First-principles data

Zr2InFeAsO5 (#14); r2SCAN meta-GGA; mass density 5.84 g/cc; formation energy with respect to competing phases 93 meV/atom; energy of cohesion 6.07 eV atom⁻¹; Fermi-level density of states 0.07 per eV per atom
Mn3CoSb5 (P3m1); r²SCAN+rVV10; ΔHf -0.17 eV atom⁻¹
AlAgMn2 (#225); r2SCAN meta-GGA (remark: the magnetic order is undecided); magnetization M 1.98 μB per atom
CdCoTb4 (#216), (110)-oriented surface, without spin polarization; r2SCAN meta-GGA; surface formation energy 1.20 J/m²
SnAlPtRhHf2Li2 (#160), (11-20)-oriented surface; r2SCAN meta-GGA; surface formation energy 1.77 J/m²
calcium chloride (CaCl2) (#61), (211)-oriented surface; r2SCAN meta-GGA; surface formation energy 0.28 J/m²
YSr2F7 (#8); r2SCAN meta-GGA; ΔHf -4.36 eV atom⁻¹
Li2MnC2O8 (#2); r²SCANh; calculated minimum direct band gap 2.35 eV; mass density 2.85 g/cc
NiBaTe3 (#2); r2SCAN meta-GGA (remark: the magnetic order is undecided); largest site-resolved magnetic moment 0.99 Bohr magnetons; spontaneous magnetization 0.08 T; absolute value of the spin polarization at EF 74 %; energy gain of the FM state over the most stable alternative spin configuration 0.0 meV per magnetic atom
TlCu3Ti2Se5 (Cmcm); r2SCAN meta-GGA; modulus of rigidity 29 GPa; elastic modulus (E) 75 GPa
Pt2VTe2 (P21/m); the learned potential PET-OMATPES, at its own relaxed structure and not DFT's; equilibrium volume predicted by a machine-learned interatomic potential 23.84 Å³ per atom; formation energy from a machine learning potential at its own optimized geometries -0.338 eV atom⁻¹; energy relative to competing phases from a machine-learning potential at its own optimized geometries 200 meV/atom
Al3Cd2Ag3O8 (#81); r2SCAN meta-GGA; V/N 13.5 Å³ per atom
Ti2CO2 (#65); r²SCAN+rVV10; ΔHf -2.39 eV atom⁻¹
Re(NH3)2O(OH)2·2H2O (#5); HSE06+D3; calculated minimum direct band gap 2.06 eV; mass density 3.47 g/cc; formation energy with respect to competing phases 59 meV/atom
La2BaO4 (#227); r2SCAN meta-GGA; magnetization M 0.00 μB per atom
VCr2O5 (#2); r²SCAN+U; magnetization M 0.00 μB per atom
MnSi2B2O8 (#2); PBEsol+DMFT at 600 K, paramagnetic; largest single-axis instantaneous local moment from dynamical mean-field theory 4.89 Bohr magnetons; DMFT long-time local moment along one axis in the paramagnetic state, maximum over sites 4.88 Bohr magnetons; paramagnetic bandgap Eg calculated with DMFT 6.1 eV
Mn2CrNb3C (#227); r2SCAN meta-GGA (remark: the magnetic order is undecided); largest site-resolved magnetic moment 3.09 Bohr magnetons; spontaneous magnetization 0.00 T; absolute value of the spin polarization at EF 0.00 %
V2MoSe6 (C2/m); r²SCAN+rVV10; V/N 20.1 Å³ per atom
RuZnY2O6 (#57); r2SCAN meta-GGA (remark: the magnetic order is undecided); magnetization M 0.00 μB per atom
WZn3O5 (#1); r2SCAN meta-GGA; mass density 7.05 g/cc; formation energy with respect to competing phases 75 meV/atom; energy of cohesion 4.68 eV atom⁻¹
rhodium diselenide (RhSe2) (#58); r²SCAN+rVV10; magnetization M 0.00 μB per atom
KCuTe3 (P21/m); r²SCAN+rVV10; ΔHf -0.29 eV atom⁻¹
TaNi3CuZn2Al (P4/nmm); r2SCAN meta-GGA; ΔHf -0.33 eV atom⁻¹
AlMn4Nb2Ti (#123); r2SCAN meta-GGA; largest site-resolved magnetic moment 3.02 Bohr magnetons; spontaneous magnetization 0.74 T; absolute value of the spin polarization at EF 9 %
Nb6Sb2H (#115); r2SCAN meta-GGA; V/N 16.7 Å³ per atom
Sn2GeSi (#10); r2SCAN meta-GGA; mass density 4.84 g/cc; formation energy with respect to competing phases 92 meV/atom; energy of cohesion 3.67 eV atom⁻¹
TcW4 (#166), (12-35)-oriented surface; r2SCAN meta-GGA; work function φ 4.35 eV
MoMn2O6 (#13); r²SCAN+U; ΔHf -1.97 eV atom⁻¹
Fe2Ni2BaN4 (#3); r2SCAN meta-GGA; V/N 14.6 Å³ per atom
CoFe2 (#164); r2SCAN meta-GGA; calculated VBM–CBM gap 0.00 eV
Ba11Fe6O40As8 (#5); r2SCAN meta-GGA; ΔHf -2.21 eV atom⁻¹